- MgZn3O4 (space group Pm, #6), Pm site ordering, fraction of unlike pairs = 42%: PBE+D3(BJ) (remark: doubtful: it includes the strain energy of another functional's geometry) E_rel (reference: Pm ordering, 38% unlike pairs) -0.855 meV/atom